Computed values

Formula	Symmetry	Case	Method	Remark	Maximum host-atom displacement [Å]
WTi$_2$SnS$_8$	No. 12	W$_{i}^{×}$, 36-site supercell	r2SCAN meta-GGA	-	1.297
FrNa2P	Pmmn	neutral Na interstitial, 32-atom cell	r2SCAN meta-GGA	-	0.840
Pa$_3$As$_4$	No. 220	As$_{i}^{×}$, 28-site supercell	r2SCAN meta-GGA	-	0.262
Sn$_3$Si$_4$	No. 12	Sn$_{i}^{×}$, 42-site supercell	r2SCAN meta-GGA	doubtful: the cell, or its vacuum, may be too small for this result	1.036
NiMoF$_6$	No. 148	Cu$_{i}^{×}$, 32-site supercell	r2SCAN meta-GGA	-	0.138
Ti$_2$PdN	No. 194	Pd$_{i}^{×}$, 32-site supercell	r2SCAN meta-GGA	doubtful: a label or description may not fit the structure that was computed	0.904
Cd3Hg2Te5	Cm	neutral Cd interstitial, 30-atom cell	HSE06 hybrid DFT	-	2.741
Y$_2$CuSe	No. 11	Y$_{i}^{×}$, 32-site supercell	r2SCAN meta-GGA	-	1.288
ordered Ba$_{0.5}$Sr$_{0.5}$	No. 194	N$_{i}^{×}$, 36-site supercell	r2SCAN meta-GGA	-	0.385
Y4CoGa3	Pmm2	neutral Ga vacancy (site 1 of 3), 32-atom cell	r2SCAN meta-GGA	-	0.240
Ca2Ni3CuSi2	P3m1	neutral N interstitial, 32-atom cell	r2SCAN meta-GGA	-	0.416
VWRh$_6$	No. 187	N$_{i}^{×}$, 24-site supercell	r2SCAN meta-GGA	-	0.136
Sc$_5$GeSe$_5$	No. 2	Sc$_{i}^{×}$, 33-site supercell	r2SCAN meta-GGA	-	0.064
Hf$_3$Ge	No. 1	Ge$_{i}^{×}$, 32-site supercell	r2SCAN meta-GGA	-	0.408
PdNb$_2$S$_6$	No. 12	Pd$_{i}^{×}$, 27-site supercell	r2SCAN+rVV10	-	0.068
ordered Ga$_{0.25}$Al$_{0.75}$P$_{0.75}$As$_{0.25}$	No. 8	Cu$_{i}^{×}$, 32-site supercell	r2SCAN meta-GGA	-	0.094